Computed values

With r2SCAN with HSE06 band edges, we obtain for a La antisite on the Zn site (La_{Zn}) in BaLa2ZnS5 (#140) (in the growth regime where the defect forms most readily) a formation energy at the VBM for charge state +1 of 1.13 eV and a formation energy at the VBM for charge state 0 of 3.45 eV.